r²SCAN+rVV10 predicts that Cs2HgPdF6 (space group I4/mmm) has a mass density of 6.10 g/cm3 and a cohesive energy per atom of 3.40 eV per atom.

DFT (r2SCAN) gives Zr2Ti2MoCu (space group P4/nmm) a mass density of 6.79 g/cm3, an energy above the lowest-energy combination of other phases of 37 meV/atom, a cohesive energy per atom of 5.12 eV per atom and a DOS(E_F) of 1.06 per eV per atom.

Experimentally, Tm2CdS4 (Fd-3m) has a density of 5.63 g/cm³ (spinel). DFT (r2SCAN) predicts that Tm2CdS4 thiospinel has a mass density of 5.60 g/cm3 and an energy above the lowest-energy combination of other phases of -19 meV/atom.

r²SCAN+U gives Li3Fe3TiO8 (space group R-3m) a mass density of 4.09 g/cm3 and an energy above the lowest-energy combination of other phases of 86 meV/atom.

r²SCAN+rVV10 predicts that ThNI (space group P4/nmm) has a total magnetic moment per atom of 0.00 Bohr magnetons per atom.

DFT (r2SCAN) predicts that RbInH2 (space group Cmcm) has an energy above the lowest-energy combination of other phases of -41 meV/atom.

DFT (r2SCAN) gives MnCo2Rh3 (space group P4/mmm) a mass density of 10.18 g/cm3, an energy above the lowest-energy combination of other phases of 48 meV/atom, a cohesive energy per atom of 4.94 eV per atom and a DOS(E_F) of 0.79 per eV per atom.

DFT (r2SCAN) predicts that Sr2Ru3O10 (space group C2/m) has a cell volume per atom of 12.9 Å³ per atom.

DFT (r2SCAN) predicts that Sr3MgSiP4 (space group C2) has a ΔE_f of -1.08 eV per atom.

As measured, MgF2 (P42/mnm) has a cohesive energy of 4.91 eV per atom (heats of formation). As measured, MgF2 (sellaite, P42/mnm) has a density of 3.177 g/cm³ (X-ray). DFT-PBE predicts that MgF2 (space group P4_2/m) has a mass density of 1.97 g/cm3, an energy above the lowest-energy combination of other phases of 65 meV/atom and a cohesive energy per atom of 4.73 eV per atom.

PBEsol+DMFT at 600 K gives CoB2O4 (space group I-4) (double counting: following, kelvin: 600) a minimum of the magnetic-ion character at the VBM and at the CBM (DMFT, 0 if gapless or if the gap is set by a wide band) of 81 % and a DMFT lasting moment m averaged over the Co sites of 2.9 μB.

r²SCAN+U gives MgCoO2 (space group Pna21) a mass density of 4.02 g/cm3.

DFT (r2SCAN) gives Mg2Ti2NbN5 (space group I4_1/a) (spin polarisation off) a mass density of 5.15 g/cm3 and a DOS(E_F) of 0.275 per eV per atom.

hybrid DFT (HSE06) gives Li2SrSnTe4 (space group I-42m) a computed minimum direct band gap of 1.15 eV.

r²SCAN+U predicts that Cs3CoNbO5 (space group P2_1/m) has a total magnetic moment per atom of 0.00 Bohr magnetons per atom.

DFT (r2SCAN) gives Lu2Fe3Co (space group Pmna) a total magnetic moment per atom of 1.16 Bohr magnetons per atom.

Experiment gives SrAlSiN3 (orthorhombic, Cmc21) a density of 4.145 g/cm³ (calculated from X-ray cell). DFT-PBE gives SrAlSiN3 (space group Cc) a mass density of 4.09 g/cm3, an energy above the lowest-energy combination of other phases of 6 meV/atom and a cohesive energy per atom of 5.46 eV per atom.

DFT (r2SCAN) predicts that VCrB4 (space group R-3m) has a ΔE_f of -0.55 eV per atom.

DD-RSH-CAM with spin-orbit coupling gives Tl3ZnBr5 (space group I4/mcm) a computed excess of the smallest direct bandgap over the fundamental bandgap at the DD-RSH-CAM level of 0.00 eV.

hybrid DFT (HSE06) predicts that Li5GeN3 (space group C2/m) has a computed band gap E_g of 3.82 eV.

diffusion Monte Carlo on cohesion (with LDA's fixed nodes) gives alpha-Zr2N2S a DMC atomization energy per atom of 6.94 eV per atom.

DFT (r2SCAN) gives HfSe2 (space group P4_2/mnm) a cell volume per atom of 26.0 Å³ per atom.

DFT (r2SCAN) predicts that MnGaSi (space group P4/nmm) has a ΔE_f of -0.17 eV per atom.

r²SCAN fit to orders gives K3Cr2AgAs4 (space group C2/m) (transition: Néel) a Curie-Weiss temperature from energy mapping of -835 K, a spin-wave bandwidth (total-energy mapping method) of 108 meV and a spin-wave velocity (total-energy mapping) of 44.3 km s⁻¹.

r²SCAN, harmonic predicts that YPb (space group Cmcm) has a lowest zone-center optical phonon frequency from r2SCAN (imaginary modes shown as negative) of 43 cm⁻¹, a highest Γ-point phonon frequency without LO-TO splitting (r2SCAN) of 153 cm⁻¹, a lowest wavenumber of the cell-doubling phonons calculated with r2SCAN (negative if imaginary) of 24 cm⁻¹, a largest imaginary phonon frequency (r2SCAN, given as negative, 0 if none) of 0 cm⁻¹, a maximum phonon frequency (r2SCAN) of 160 cm⁻¹ and an average phonon frequency (r2SCAN) of 101 cm⁻¹.

r²SCAN+rVV10 predicts that YAgCd2Te4 (space group P3m1) has a computed band gap E_g of 1.21 eV.

DFT (r2SCAN) gives Si9O16(OH)4 (space group C2) an optical dielectric constant calculated with r2SCAN of 2.34.

r²SCAN+rVV10 gives TlMgPS4 (space group C2/m) a ΔE_f of -0.77 eV per atom.

hybrid DFT (HSE06) predicts that KHF2 (space group C2) has a computed minimum direct band gap of 9.30 eV.

r²SCAN+U predicts that NiAcO3 (space group Pm-3m) has a ΔE_f of -2.48 eV per atom.

DFT (r2SCAN) predicts that NaMn2N2 (space group I4/mmm) has a computed band gap E_g of 0.00 eV.

DFT (r2SCAN) predicts that Fe5O8 (space group C2) has a mass density of 4.88 g/cm3, an energy above the lowest-energy combination of other phases of 136 meV/atom and a cohesive energy per atom of 5.03 eV per atom.